First-principles data

Formula & System & Theory & Remark & Result \\
\hline
reaction [VO$_2$(H$_2$O)$_4$]⁺ + C$_2$H$_2$O$_4$ ⇌ [VO(C$_2$HO$_4$)(OH)(H$_2$O)$_2$]⁺ + 2 H$_2$O in water & ligand, in any protonation state: oxalate & ωB97M-V/C-PCM//B3LYP-D4 with no outer waters & not checked against measurements, and ωB97M-V/SMD's mean absolute error on binding constants is 8.1 log units & log10 of the equilibrium constant at 25 °C -2.3 \\
amorphous InGaZnO4 (cooled at 270 K/ps) & O atom (bonded to 2 In and 2 Ga; 3.72 Å from the defect) at interstitial H (charge -1; as a hydroxyl; nearest metals Ga at 2.5 Å, Zn at 2.6 Å, Zn at 2.7 Å, In at 2.7 Å and Zn at 2.8 Å) & LAK on r²SCAN geometries & such values missed their lab check; a learned potential made the glass; it may ionize in a larger cell; metals trap two of the electrons, and in HSE06 such forms are almost never as stable as charge +1; includes a lasting rearrangement of the glass & quadrupole coupling C_Q of ¹⁷O 4.05 MHz \\
the aqueous equilibrium [MoO3(H3SiO4)]⁻ + H4SiO4 ⇌ [MoO2(H3SiO4)2(OH)]⁻ & ligand, in any protonation state: silicate & ωB97M-V/SMD//B3LYP-D4 with 12 explicit outer waters & not checked against measurements, and ωB97M-V/SMD's mean absolute error on binding constants is 1.8 log units & log10 of the equilibrium constant at 25 °C -3.9; standard Gibbs energy of reaction at 25 °C 22.3 kJ/mol \\
the gas-phase dissociation Ir(cod)⁺ → Ir⁺ + cod & cod: 1,5-cyclooctadiene & ωB97M-V//ωB97X-D3(BJ) & not checked against measurements; far from the other functionals; includes a large, rough spin-orbit shift; a ground state's spin is unsure & dissociation energy at 0 K 6.00 eV \\
gas-phase bond fission of NiBr$_2$ yielding NiBr + Br & - & ωB97M-V//ωB97X-D3(BJ) & not checked against measurements & bond dissociation energy at 0 K 3.01 eV \\
non-crystalline SiO$_2$ carrying 4.1 OH per nm² of surface & Si atom (in C5H15N2Si; bonded to 2 N and C, and to O of the surface) of the adsorbed product of the step O-H* + SiMe2(NMe2)2 → O-SiMe(NMe2)2* + CH4, at a coverage of 0.69/nm² & r²SCAN ΔSCF on r²SCAN+rVV10 geometries & its lab check passed, but had no case like this; one small patch, and a learned potential made the glass; the surface is metastable, as it has a lower form; the product may have lower forms & core-level Si 2p3/2 binding energy (from the vacuum level of the adsorbate-free surface, calibrated to one measured line) 107.05 eV; core-level Si 2p3/2 binding-energy shift (relative to the substrate's own line) -1.81 eV; initial-state part of the Si 2p3/2 shift (relative to the substrate's own line) -1.57 eV; final-state (screening) part of the Si 2p3/2 shift (relative to the substrate's own line) -0.24 eV \\
Zn and Si co-doped wurtzite GaN (8.33% and 8.33% of cation sites, respectively) & single-domain (0001) epitaxial film, +2% biaxial strain, alloy modeled by one Ga$_{40}$Zn$_4$Si$_4$N$_{48}$ SQS & r²SCAN & not checked against measurements & elastic constant C11 319 GPa; elastic constant C12 101 GPa; elastic constant C13 89 GPa; elastic constant C33 350 GPa; elastic constant C44 98 GPa \\
gas-phase reaction SnMe2(OH)2 → SnMe2(OH) + OH & - & CCSD(T)//PBE0-D3(BJ) & not checked against measurements & bond dissociation enthalpy at 298 K 401.5 kJ/mol \\